YScHg [P21/m] by r²SCAN => calculated bandgap energy 0.00 eV
monoclinic NiPtSn [P2_1/m] by HSE06 => calculated bandgap energy 0.00 eV
orthorhombic BCl6Sc4 [Pbam] by HSE06 => calculated bandgap energy 0.00 eV
monoclinic Na3SiTe3 [P2_1/c] by HSE06 => calculated bandgap energy 2.72 eV